1. Y3FeGa5 (P-62m): DFT (PBEsol) incompressibility 87 GPa
2. Fe3PO7 (R3m), on the lattice of Ni3PO7: PBEsol+DMFT max. long-lived d moment (PM state) 4.653 μB, maximum equal-time d-shell moment 4.684 μB